With DFT (r2SCAN), we obtain for substitutional zirconium on the lutetium site ($\mathrm{Zr_{Lu}}$) in Lu$_{2}$MnSe$_{4}$ in I4$_{1}$/amd (1-in-8 replacement) (remark: doubtful: the moment doesn't fit the electron count, so bands are partly filled on this k-mesh) a net spin moment of the cell of 20.67 μB and a largest spin moment on one atom of 4.377 μB.